Compound  Symmetry  System  Method  Result
ScGa2AlN4  P-4m2  -2% biaxial strain in the (110) plane  MACE-MPA-0 (machine-learned potential)  total energy per atom referenced to zero strain 6.106 meV atom⁻¹; average in-plane stress (tensile positive) -4.206 GPa
Ba2YZrO6  C2/m  -  DFT-HSE06  heat of formation -3.03 eV/atom
MgAg3  I4/mmm  -  DFT (LDA)  electronic density of states near the Fermi level (within about 0.2 eV) 0.276 states/eV per atom; Fermi velocity averaged over the Fermi surface 12.82 10⁵ m/s; Drude ħω_p (rms average over x, y and z) 8.651 eV; ω_p (basal plane) 8.533 eV; Drude plasma energy ħω_p along the c axis 8.884 eV; mean ρ_0 × λ over crystal directions 8.906 10⁻¹⁶ Ω m²
LaAgMgIn4  P4/mmm  -  PET-OMAD-S (machine-learned potential)  Debye temperature from elastic constants 228.8 K